Ba2TiSnO6 [#123]
functional: PET-MAD-S 1.6 (machine-learned potential)
volume per atom: 13.5 Å^3/atom